DFT results

With G0W0@r2SCAN, we obtain for Mg3HgTe4 in P-43m a calculated target G0W0 bandgap for the scissors-shifted spectrum of 2.49 eV and a one-shot GW band gap of 2.49 eV.